Calculated properties

compound; symmetry; case; theory; remark; result
monoclinic HfO2; P21/c; Cr on Hf's site, charge -1, spin 3/2, about C1 symmetry, nucleus: O with 1 Cr at 2.09 Å and 3 Hf at 2.13 to 2.24 Å, 2.09 Å from the atom with the most spin; DD-PBE0 on HSE06 geometries; -; "¹⁷O A_iso 2.22 MHz; A_dip(¹⁷O) (A∥ = A_iso + 2A_dip) 0.77 MHz; nuclear quadrupole coupling constant of ¹⁷O -1.77 MHz; net unpaired spin inside the atomic Voronoi polyhedron 0.008 electrons"
clean Co(0001) vs. methylated amorphous SiO₂ as a proxy for SiOCH, with Si-CH₃ and OH densities of 2.8 and 1.4 nm⁻²; -; "initial uptake of bis(ethylcyclopentadienyl)ruthenium after the inhibitor butanal (100 Pa; a layer with a one-molecule gap in each cell wherever it stays), precursor at 10 Pa"; transition-state theory on r2SCAN+rVV10 (no better than guessing on published processes); "this method missed its lab check on sticking probabilities; first steps on ideal surfaces, not a film's selectivity; one patch of a glass that a learned potential made; the slab may have a lower form; this approach missed its lab check on selectivity; uptake on Co(0001) is rough; uptake on SiOCH may be too high"; "base-10 logarithm of the uptake rate on Co(0001) relative to SiOCH at 250 °C 4.8; base-10 logarithm of the uptake rate on Co(0001) relative to SiOCH at 350 °C 3.2"
gas-phase reaction PbOCl₂⁻ → PbCl₂ + O⁻; -; -; ωB97M-V//ωB97X-D3(BJ); not checked against measurements; energy change on dissociation at 0 K 3.43 eV
surface dissociation step CH₃C* + * → CH₂C* + H* on Ni/Si-terminated NiSi(111); -; -; rev-vdW-DF2; this method missed its lab check; forward barrier E_a,fwd, referenced to the adsorbed reactant 0.89 eV
the gas-phase dissociative ionization e⁻ + Ir(hfac)(CO) → Ir(CO)⁺ + hfac + 2 e⁻; -; hfac: hexafluoroacetylacetonato; PBE0-D3(BJ)//ωB97X-D3(BJ); not checked against measurements; thermochemical threshold at 0 K 12.32 eV
amorphous-Al₂O₃/β-Ga₂O₃(2̄01) stack; -; "Al atom (bonded to 4 O at 1.77 to 1.85 Å; 3.9 Å into the amorphous Al2O3 from the interface) in a stack"; r2SCAN ΔSCF on HSE06 geometries; "atoms' shifts narrowly missed their lab check; one small model of the interface; the glass has partly ordered; the frozen core made Al's shifts 12% off in test molecules"; Al 2p binding energy shift relative to the average inside the amorphous Al₂O₃ 0.23 eV
perovskite-type SrTiO₃/CaZrO₃ superlattice with (111) interfaces; -; 1 and 1 cation planes in turn, stress-free, space group Pc, pseudocubic axes a ≤ b ≤ c; PBEsol; not checked against measurements; "length of lattice vector a 3.938 angstrom; unit cell parameter b 3.953 angstrom; c-axis lattice constant 3.953 angstrom; volume per f.u. 61.54 Å3; average M–X–M angle between connected octahedra 154.7 deg; largest departure of a unit-cell angle from 90° 0.8 deg"
amorphous mixed oxide of indium, gallium and zinc in the atomic proportions 3:1:2; -; "O atom (bonded to 1 In, 1 Ga and 1 Zn; 2.85 Å from the defect) at interstitial H (charge +1; as a hydroxyl; nearest metals Zn at 2.2 Å, Ga at 2.5 Å, In at 2.6 Å, In at 2.9 Å and In at 2.9 Å)"; r2SCAN; "such values missed their lab check; a learned potential made the glass"; "¹⁷O quadrupolar coupling constant C_Q 4.82 MHz; quadrupolar asymmetry 0.43"
adsorbed N(CH₃)₂ on Si-terminated NbSi₂(101̄2); -; -; rev-vdW-DF2; -; "Bader net charge Q_ads -0.72 e; adsorption-induced work function change at a coverage of one adsorbate per 1.53 nm² -0.52 eV; highest-frequency harmonic mode of the adsorbate 3022 cm-1"
(112̄0) 180° domain boundary of R3c LiTaO₃; -; the Y wall; r2SCAN+rVV10; not checked against measurements; "calculated VBM–CBM gap (of a single domain, on the supercell's k-mesh) 4.4 eV; calculated VBM–CBM gap (with the walls, on the supercell's k-mesh) 4.1 eV; VBM position relative to the single-domain VBM 0.05 eV; ΔE_c relative to a single domain -0.28 eV"
diffusion of the interstitial C along the Σ3 (111)[1-10] symmetric tilt grain boundary in CsCl-type RuAl; -; -; PBEsol; not checked against measurements; segregation energy of the defect from the RuAl lattice interior (negative = trapped at the boundary) 0.27 eV
O-terminated TiN(111) with 1 ML O on the sites of the next N layer and H on 1/3 of the O atoms; -; Hf(NO3)4 adsorbed, 0.93 nm² cell, gas at 10 Pa; transition-state theory on r2SCAN+rVV10; "not checked against measurements; includes a rearrangement of the surface"; log10 of the equilibrium site occupancy (fraction of sites) by the intact molecule at 250 °C, neglecting reactions 0.0